DFT results

At the DFT-r2SCAN level, the (001) surface of Cs2PuO2Cl4 in C2/m (5.9 Å film) (remark: doubtful: it includes the strain energy of another functional's geometry) shows a surface energy of 0.0 J/m2.
According to DFT-r2SCAN, the (10-10) face of Ag5Au in No. 189 (12.9 Å film) has a surface energy of 1.0 J/m2.
According to DFT-HSE06, the (100) face of BiUTe in No. 129 (10.9 Å film) (remark: doubtful: it includes the strain energy of another functional's geometry) has a surface energy of 0.7 J/m2.
According to DFT (LDA), the (001) face of BaSiTe3 in No. 2 (7.9 Å film) (remark: doubtful: it includes the strain energy of another functional's geometry) has a surface energy of 0.3 J/m2.
At the r2SCAN+D4+SOC level, the (010) face of AlIn4P2As3 in No. 8 (6.3 Å film) (remark: doubtful: it includes the strain energy of another functional's geometry) shows a surface energy of 0.8 J/m2.
According to r2SCAN+D3(BJ), the (110) face of Au4HfSc in No. 123 (9.9 Å film) has a surface energy of 1.7 J/m2.
According to DFT-r2SCAN, the (010) face of BiLuO4 in No. 15 (5.5 Å film) has a surface energy of 1.4 J/m2.
According to DFT-PBEsol, the (010) face of In2Ni2Ca in No. 12 (9.9 Å film) has a surface energy of 1.1 J/m2.
According to vdW-DF-cx, the (010) surface of CrIrNi in P21/m (4.2 Å film) (remark: doubtful: it includes the strain energy of another functional's geometry) has a surface energy of 3.1 J/m2.
At the rMS-RPBEl level, the (11-20) face of AlZn2Ba in No. 160 (8.7 Å film) (remark: doubtful: it includes the strain energy of another functional's geometry) shows a surface energy of 0.6 J/m2.
According to DFT-PBEsol, the (001) face of HfMgSb in No. 129 (22.0 Å film) has a surface energy of 0.6 J/m2.
At the DFT-HSE06 level, the (10-11) surface of IrRhPd in P-3m1 (9.2 Å film) (remark: doubtful: it includes the strain energy of another functional's geometry) shows a surface energy of 2.1 J/m2.
According to SCAN+rVV10, the (100) surface of Ba3Sr in C2/m (15.3 Å film) (remark: doubtful: it includes the strain energy of another functional's geometry) has a surface energy of 0.4 J/m2.
According to DFT-r2SCAN, the (010) face of Sc6Ge2PTe3 in No. 12 (11.8 Å film) has a surface energy of 1.3 J/m2.
At the DFT-r2SCAN level, the (10-11) surface of Co2Ag in P-3m1 (8.9 Å film) shows a surface energy of 1.3 J/m2.
At the r2SCAN+SOC level, the (001) face of RuY3Ba in No. 51 (19.9 Å film) shows a surface energy of 0.6 J/m2.
According to MACE-MPA-0 (machine-learned potential), the (11-20) face of hexagonal Ho2O3 (5.4 Å film) (remark: not the ground state) has a surface energy of 1.5 J/m2.
At the DFT-HSE06 level, the (110) face of WTiB2 in No. 38 (4.4 Å film) (remark: doubtful: it includes the strain energy of another functional's geometry) shows a surface energy of 3.5 J/m2.
According to DFT-HSE06, the (11-20) face of Nb4B2SnGe in No. 187 (4.9 Å film) (remark: doubtful: it includes the strain energy of another functional's geometry) has a surface energy of 2.6 J/m2.
According to DFT-PBEsol, the (100) surface of SrGaN in P4/nmm (5.7 Å film) has a surface energy of 1.1 J/m2.
At the DFT (LDA) level, the (110) face of BiAlNi2Ti2 in No. 122 (4.1 Å film) (remark: doubtful: it includes the strain energy of another functional's geometry) shows a surface energy of 1.8 J/m2.
According to r2SCAN+D3(BJ), the (10-10) face of YSeF in No. 194 (3.5 Å film) has a surface energy of 0.8 J/m2.
At the SCAN+rVV10 level, the (010) face of SnAg2RaS4 in No. 23 (7.2 Å film) (remark: doubtful: it includes the strain energy of another functional's geometry) shows a surface energy of 0.4 J/m2.
At the DFT (LDA) level, the (100) face of Zn5SSe2Te2 in No. 119 (6.1 Å film) (remark: doubtful: it includes the strain energy of another functional's geometry) shows a surface energy of 0.6 J/m2.